Computed values

formula	space group	functional	result
tantalum niobium telluride Ta2NbTe6	C2/m, No. 12	GGA-PBEsol	mean bond length at the Ta site for 6-fold coordination 2.775 Å
YbTlSSe	R3m, No. 160	GGA-PBEsol	density of states within about 0.4 eV of the Fermi energy 1.316 states/eV per atom